DFT results

(100) surface of silicon, initially bare with p(2×2) buckled dimers, after addition of 13.5 fluorine atoms per square nanometer, one impact of a neutral 15 eV Ar atom, incident along the normal, aimed at a point 0.1 Å from the highest atom, which is F, on a line that passes 0.10 Å from F 1.0 Å above the top and 1.01 Å from Si 0.2 Å below the top, slab at 0 K, depths below the host's highest atom, negative above it; r²SCAN molecular dynamics (remark: the total energy wasn't well conserved; one trajectory, not a mean); E_kin of the slab at 372 fs 3.32 eV; E_kin of the slab at 498 fs 2.48 eV
amorphous InGaZnO4 of low density (5.24 g/cm³), O atom (bonded to 2 In and 1 Ga; 3.69 Å from the defect) at an O vacancy with one H 2.1 Å away (charge -1; as H on metal; the missing O was bonded to 2 Ga and 1 Zn; the metals nearest to the vacant site are Ga at 1.4 Å, Ga at 1.4 Å, Zn at 1.9 Å, Ga at 3.8 Å and In at 3.8 Å); r2SCAN (remark: not checked against measurements; a learned potential made the glass; metals trap two of the electrons, and in HSE06 such forms are almost never as stable as charge +1; without the cell's charged background, about 0.2 eV higher per unit of positive charge; with the core hole its sign may differ); initial-state contribution to the O 1s binding energy shift from the average over O atoms in the defect-free film 0.24 eV; initial-state O 1s core-level binding energy shift relative to the same atom in the defect-free structure -0.07 eV
step MoOCl4* + Si* → MoOCl3* + SiCl* on Si-terminated Mo3Si(110) at a pre-existing Si coverage of 8.9 per nm², 1.35 nm² cell; harmonic transition-state theory on RPBE//rev-vdW-DF2 (remark: an adsorbed state may be short-lived; it may split as it lands; only an estimate, as no saddle converged; may be too fast, as any rise to the separated fragments isn't counted); log10 k_fwd (s⁻¹ per site, unit coverages) at 200 °C 13.0; log10 k_fwd (s⁻¹ per site, unit coverages) at 300 °C 13.1; log10 k_fwd (s⁻¹ per site, unit coverages) at 400 °C 13.1
Cu solute atom in the Σ9 (114)/[1-10] symmetric tilt GB of face-centred cubic Ir, substituting for Ir 2.7 Å from the boundary plane, one solute atom per 1.25 nm²; r2SCAN (remark: this method missed its lab check); E_seg relative to a substitutional site in bulk Ir (negative if bound) -0.42 eV
zircon (O4SiZr), lanthanum incorporated on the zirconium sublattice complexed with a vacancy on the oxygen sublattice, charge +2, spin 1/2, about C1 symmetry, nucleus: Si with 4 O at 1.60 to 1.65 Å, 1.65 Å from the atom with the most spin; r²SCAN on HSE06 geometries (remark: the defect's images may have set the spin's place; the isotropic part lacks core polarization); isotropic hyperfine interaction with the ²⁹Si nucleus 24.7 MHz; A_dip(²⁹Si) (A∥ = A_iso + 2A_dip) -0.66 MHz
amorphous 4:2:3 indium-gallium-zinc oxide, Ga atom (neighbours O at 1.84, 1.86 and 1.89 Å; H at 1.52 Å; nearest metal In at 3.05 Å; 1.52 Å from the defect) at an O vacancy with one H 2.2 Å away (charge -1; as H on metal; the missing O was bonded to 2 In and 2 Ga; the metals nearest to the vacant site are In at 1.5 Å, Zn at 1.7 Å, In at 2.3 Å, Ga at 2.8 Å and Ga at 3.7 Å); r2SCAN (remark: not checked against measurements; a learned potential made the glass; metals trap two of the electrons, and in HSE06 such forms are almost never as stable as charge +1; without the cell's charged background, about 0.2 eV higher per unit of positive charge; with the core hole its sign may differ); initial-state contribution to the Ga 1s binding energy shift from the average over Ga atoms in the defect-free film 0.07 eV; initial-state Ga 1s core-level binding energy shift relative to the same atom in the defect-free structure -0.20 eV
CoSi2 in Fm-3m, cleavage through a sheet of Cr on Co sites in the (111) plane, fluorite-type structure, 2.05 Cr per nm² or 1 per 4 primitive cells of the plane, neutral cell, cut between atomic planes 1.53 Å apart, with Si outermost on both sides; r²SCAN+rVV10 on r²SCAN geometries (remark: not checked against measurements); relaxed ΔW_sep per Cr atom (bulk-to-surface E_seg, negative if embrittling) -0.76 eV; relative change in relaxed work of separation with respect to the pure crystal -6.5 %; relaxed W_sep (total for the two surfaces) 3.59 J m⁻²
reaction Cu(hfac)(cod)* → Cu(cyclo[CCH2CH2CHCHCH2CH2CH])(hfac)* + H* on Al/Cu-terminated θ-CuAl2(101), cod: 1,5-cyclooctadiene, hfac: hexafluoroacetylacetonate; harmonic transition-state theory on optB88-vdW//rev-vdW-DF2 (remark: the same calculation in rev-vdW-DF2 missed its lab check on barriers; the surface itself rearranges; it probably has a faster way to split); decadic logarithm of the forward rate coefficient in s⁻¹ at 200 °C -0.9; decadic logarithm of the forward rate coefficient in s⁻¹ at 300 °C 1.6; decadic logarithm of the forward rate coefficient in s⁻¹ at 400 °C 3.3; log10 k_b (s⁻¹ per site, unit coverages) at 300 °C 1.7; log10 of the fraction of gas-phase collisions with the surface that lead to reaction at 300 °C 0.0
InAl3P4 in P-43m, Gd on Al's site, an ordered alloy; r²SCAN with HSE06 band edges; single stable charge state of the dopant 0.00 e
wurtzite GaN in P63mc, Mn on Ga's site next to P on N's site, charge +1, spin 3/2, about Cs symmetry, nucleus: P with 1 Mn at 2.21 Å and 3 Ga at 2.25 to 2.26 Å, part of the defect, 2.21 Å from the atom with the most spin; DD-PBE0 on HSE06 geometries; local spin population from Voronoi analysis -0.142 electrons
W(110) slab, initially bare, with I surface coverage of 3.5 atoms per square nanometre, removal of one surface atom as W(g), 0.85 nm² cell; r²SCAN+rVV10 (remark: not checked against measurements; an upper bound); E_rem, lowest value among the sites found, any ligands sourced from the surface 9.75 eV
β-N4Si3, carbon incorporated on the silicon sublattice complexed with germanium incorporated on the silicon sublattice, net spin 1 μB at charge +1 and 0 μB at charge 0, in a metastable form at charge 0; HSE06; transition level ε(+1/0) measured from the VBM 0.59 eV; transition level ε(+1/0) measured down from the CBM 5.17 eV
Mo in Im-3m, rhenium atoms randomly occupying molybdenum lattice sites, 25.0 per 100 lattice sites, atoms at rest, averaged over directions; LDA + Kubo-Greenwood on PBEsol geometries (remark: spin-orbit coupling, which is left out, would probably raise it); residual resistivity ρ_0 5.2 μΩ-cm; ρ_res/c (c = defect concentration) 0.21 μΩ cm per % of sites
bulk zinc blende (F-43m) ZnO; r²SCAN on r²SCAN+rVV10 geometries (remark: not checked against measurements); total energy with respect to the bulk wurtzite structure (space group P63mc) 17.6 meV per cation
HfO4Zr in Pc, scandium incorporated on the hafnium sublattice complexed with tantalum incorporated on the hafnium sublattice, polar orthorhombic phase, Hf and Zr in alternate (001) planes, charge +1, spin 1/2, about C1 symmetry, nucleus: O with 2 Hf at 2.04 to 2.22 Å and 1 Zr at 2.15 Å, 2.56 Å from the atom with the most spin; r²SCAN on HSE06 geometries; C_Q(¹⁷O) 2.01 MHz; local spin population from Voronoi analysis 0.126 electrons
InGaZnO4 in the R3m structure with 11.1% Mn occupancy of the Ga positions (dopant density 1.4×10²¹ cm⁻³), crystal with Ga and Zn in separate layers, periodic array of neutral dopants, at the undoped r2SCAN lattice, no spin-orbit coupling; HSE06 on r²SCAN geometries (remark: not checked against measurements); doping-induced valence band edge shift (aligned at the host cores) 0.019 eV; unfolded weight at the valence band edge E_v 84 %; manganese character of the valence band edge 4.0 %; E_v(minority spin) − E_v(majority spin) -0.088 eV; host-core-aligned shift of the conduction band minimum (CBM) with doping 0.098 eV; remaining spectral weight at the bottom of the conduction band 98 %
clean (110) surface of InP, reaction AsH2C(CH3)3(g) → AsH2* + C(CH3)3* (dissociative adsorption; AsH2 goes to the In atom and C(CH3)3 to the P atom) at two bonded surface atoms (bare In and bare P), 1.47 nm² cell; RPBE//r²SCAN+rVV10 (remark: not checked against measurements); adsorption energy before reaction (negative if bound) -0.11 eV; E_rxn (product vs. separated reactants) -0.04 eV
amorphous In-Ga oxide (In:Ga = 1:2), O atom (bonded to 1 In and 2 Ga at 1.86 to 2.19 Å), defect-free, quenched sample 5; r²SCAN with semicore states (remark: such values missed their lab check; a learned potential made the glass); ¹⁷O C_Q 6.16 MHz
antipolar orthorhombic (Pbca) HfO2 with Al on 12.5% of the cation sites and compensating vacancies on 3.12% of the O sites, clamped to the polar phase's (111) plane at 0% biaxial strain, in its own lowest orientation, one quasi-random Hf28Al4O62 cell; r²SCAN+rVV10 (remark: not checked against measurements); smallest of the three pseudocubic lattice parameters 4.968 Å; intermediate pseudocubic lattice parameter 5.018 Å; longest pseudocubic lattice parameter 5.203 Å
monoclinic Ga2O3, niobium incorporated on the gallium sublattice, charge +1, spin 1/2, on the Ga site with 6 O at a mean 2.00 Å, about Cs symmetry, nucleus: O with 3 Ga at 1.88 to 2.08 Å and 1 Nb at 2.14 Å, 2.14 Å from the atom with the most spin, mean of 2 alike; HSE06; ¹⁷O isotropic hyperfine coupling constant 0.23 MHz; ¹⁷O dipolar hyperfine coupling T (A∥ = a_iso + 2T) -2.50 MHz; C_Q(¹⁷O) -2.53 MHz; asymmetry parameter η 0.61; local spin population from Voronoi analysis 0.033 electrons; atomic p spin population ρ_p (PAW sphere) 0.003 electrons
monoclinic HfO2 in P2_1/c, aluminum incorporated on the hafnium sublattice complexed with a vacancy on the oxygen sublattice, on the O site with 4 Hf neighbours at a mean 2.20 Å, net spin 0 μB at charge -1 and 1 μB at charge -2; DD-r²SCAN (remark: the pair isn't bound at some charges; from an extrapolated curve; such values missed their lab check); Franck–Condon shift d_FC in charge state -2, from the geometry of charge state -1 0.76 eV; mean number of phonons emitted (Huang–Rhys factor) on relaxing in charge state -2 from the charge -1 geometry 20
(-111)-oriented monoclinic ZrO2 after surface hydroxylation (4.5 × 10¹⁴ OH/cm² in bridging sites), surface Zr atom (bonded to 6 O; 1.3 Å below the adsorbate-free surface's top heavy atom) beside the adsorbed product of the step O-H* + GaMe3 → O-GaMe2* + CH4, coverage 0.75 per nm²; HSE06 ΔSCF on r²SCAN+rVV10 geometries (remark: its lab check passed, but had no case like this; the product may have lower forms; less sure for a transition metal in a compound); Zr 3d5/2 binding energy shift relative to the substrate peak 0.42 eV
AlSb in F-43m, (1 1 1) facet, 21.4 Å slab, with a stepped cut in a cell of 8.73 × 8.73 Å at 60°; r2SCAN (remark: the clean faces are a reconstruction, which may need heat to form; may depend on the slab's thickness; may be a surface state); lowest of the 2 distinct vacuum-referenced ionization energies 4.42 eV; ionisation potential, upper of its 2 distinct values 4.71 eV
amorphous 1:4:1 indium-gallium-zinc oxide, O atom (bonded to 1 In, 2 Ga and 1 Zn; to 1 In and 2 Ga without the defect; 2.65 Å from the defect) at an O vacancy with one H 2.6 Å away (charge -1; as H on metal; the missing O was bonded to 1 In and 2 Ga; the metals nearest to the vacant site are Ga at 1.4 Å, In at 1.9 Å, Ga at 2.1 Å, Zn at 3.1 Å and Ga at 3.4 Å); LAK on r²SCAN geometries (remark: such values missed their lab check; a learned potential made the glass; metals trap two of the electrons, and in HSE06 such forms are almost never as stable as charge +1); ¹⁷O C_Q -1.62 MHz
zinc-blende GaP in F-43m, K on Ga's site; HSE06; transition level ε(-1/-2) measured from the VBM 1.20 eV; transition level ε(-1/-2) measured down from the CBM 1.06 eV
tetragonal (P42/nmc) phase of Hf0.75Zr0.25O2 doped with Mg on 3.12% of cation sites, with 1.56% of the O sites vacant for charge compensation, stress-free, one quasi-random Hf23Zr8MgO63 cell; r²SCAN+rVV10; effective coordination of Mg atoms 4.9; average length of bonds to Mg 2.088 Å; effective coordination of Hf atoms 6.6; average length of bonds to Hf 2.135 Å; effective coordination of Zr atoms 6.7; average length of bonds to Zr 2.158 Å
NTa2 in P-3m1, self-supporting film (orientation (0001), thickness 1.47 nm), 9 atomic layers, both faces Ta-terminated and cut 1.26 Å above the next N layer; RPBE on rescaled r²SCAN geometries; electronic density of states at the Fermi energy, N(E_F) 0.359 states/(eV atom)
Ru(0001) slab, initially bare, with I surface coverage of 7.9 atoms per square nanometre, reaction 1/2 I2(g) → I(surface), 0.76 nm² cell; r²SCAN+rVV10 (remark: this method missed its lab check); mean ΔE_rxn from zero up to this coverage -1.86 eV; average reaction energy from 5.3 per nm² to this coverage 0.03 eV
C2SiTi3 in P6_3/mmc, cadmium interstitial migration; r2SCAN; Q_Bader(Cd), lowest-energy state -0.69 e; magnetic moment of Cd in the lowest-energy state 0 μB; relaxation volume in the lowest-energy state 17.1 Å3; shortest Cd–Ti interatomic distance in the most stable configuration 2.76 Å; shortest Cd–Si interatomic distance in the most stable configuration 2.96 Å
amorphous In-Ga-Zn oxide (In:Ga:Zn = 2:1:3), Zn atom (bonded to 4 O; 3.69 Å from the defect) at an O vacancy holding one H (charge -1; as H on metal; the missing O was bonded to 1 In and 3 Zn; nearest metals In at 1.6 Å, Zn at 2.0 Å, Zn at 2.0 Å, Zn at 2.2 Å and Zn at 3.1 Å); LAK on r²SCAN geometries (remark: such values missed their lab check; a learned potential made the glass; it may ionize in a larger cell; metals trap two of the electrons, and in HSE06 such forms are almost never as stable as charge +1); electric quadrupole interaction constant C_Q(⁶⁷Zn) 12.0 MHz
cubic O3Y2 in Ia-3, calcium incorporated on the yttrium sublattice complexed with germanium incorporated on the yttrium sublattice, charge +1, spin 1/2, on the Y site with 6 O at a mean 2.28 Å and the Y site with 6 O at a mean 2.28 Å, about C1 symmetry, nucleus: Ge with 4 O at 1.79 to 1.82 Å, part of the defect, 2.93 Å from the atom with the most spin; r²SCAN on HSE06 geometries (remark: the isotropic part lacks core polarization); ⁷³Ge isotropic HF parameter a 1.31 MHz; ⁷³Ge axial hyperfine parameter b (defined by A∥ = a + 2b) 0.05 MHz
GeH(SiH3)(OH)-H + OH⁻ (aqueous Ge-H cleavage, SiGe cluster model), 3 further explicit waters, etchant at 1 mol/L, associative path; LC-ωPBE-D3(BJ)/SMD//B3LYP-D4 (remark: this method missed its lab check; rough, as its top isn't a saddle; ωB97M-V's barriers for Ge and SiGe are far above those from measured etch rates); decadic logarithm of the Eyring–Polanyi rate per bond in s⁻¹ at 25 °C with etchant at 1 mol dm⁻³ -5.4